DFT results

Calculations on the (1 0 1) face of intermetallic Mg2Pt [#140] (d_slab = 14.7 Å) with r2SCAN meta-GGA yield a surface energy γ of 1.23 J m⁻².